Calculated properties

When AgAlB4 (P6/mmm) is calculated with MACE-MPA-0 (machine-learned potential), the mean atomic volume is 9.0 Å³/atom.